{"formula": "HfGa₃ contact on diamond(001)", "xc": "DFT-r2SCAN", "interface energy [J/m²]": 3.50}
{"formula": "largely disordered Re₃Ca deposited on amorphous ZrO₂", "xc": "DFT-r2SCAN", "remark": "a learned potential made the glass", "work function of the parted electrode [eV]": 3.067, "unrelaxed work of separation [J/m²]": 4.170}
{"formula": "TaC on Cd2SeTe(001)", "xc": "DFT-r2SCAN", "interface energy [J/m²]": 1.02}
{"formula": "CoSi₂(111) grown on Zr₂InN(0001)", "xc": "r2SCAN+rVV10", "work of separation [J/m²]": 4.17, "shortest distance across [Å]": 2.56, "contact potential [eV]": 0.62}